* gaseous GaEt2Cl, name: chlorodiethylgallium: binary-encounter-Bethe (BEB) theory on G0W0 levels//ωB97X-D3(BJ) (remark: not checked against measurements) electron energy at the peak of the ionization cross section 72 eV
* gaseous SiF(NH2)3, name: triaminofluorosilane: binary-encounter-Bethe (BEB) theory on G0W0 levels//ωB97X-D3(BJ) (remark: not checked against measurements) electron energy at the peak of the ionization cross section 82 eV
* gaseous InF2, name: indium difluoride: binary-encounter-Bethe (BEB) theory on G0W0 levels//ωB97X-D3(BJ) (remark: not checked against measurements) electron energy at the peak of the ionization cross section 108 eV
* gaseous AlMe3(OH2), name: aquatrimethylaluminium: binary-encounter-Bethe (BEB) theory on G0W0 levels//ωB97X-D3(BJ) (remark: not checked against measurements) electron energy at the peak of the ionization cross section 68 eV